α-cristobalite SiO2(101) with a single-silanol density of 4.9 nm⁻², reaction O-H* + B(OMe)3 → O-B(OMe)2* + MeOH (first ligand exchange), A_cell = 1.63 nm² by r2SCAN+rVV10 -> highest occupied level of the slab relative to the vacuum level before the reaction -8.31 eV, pre-reaction slab LUMO (vs. vacuum) -1.59 eV, change in outward dipole moment per cell from the initial surface to the transition state 0.29 e Å